Task: estimate the CHGNet 0.3.0 (machine-learned potential) result for BaHfNb2O8 (P-3m1).
Answer: lowest optical phonon frequency at Γ (imaginary shown as negative) -45.46 cm⁻¹

Q: What does vdW-DF-cx give for Ag2CoSiTe4 (I-42m) (biaxially strained by +2.4% in the (001) plane, cell otherwise fixed)?
A: The magnetization M is 0.37 μB/atom.